Calculated properties

amorphous In-Ga-Zn oxide (In:Ga:Zn = 1:2:1), O atom (bonded to 3 Ga; 3.87 Å from the defect) at an O vacancy (charge 0; the missing O was bonded to 3 In; nearest metals In at 1.8 Å, In at 2.0 Å, In at 2.6 Å, Ga at 3.4 Å and Ga at 4.0 Å) / LAK on r²SCAN geometries (remark: such values missed their lab check; a learned potential made the glass; includes a lasting rearrangement of the glass) / ¹⁷O quadrupolar coupling constant C_Q 5.60 MHz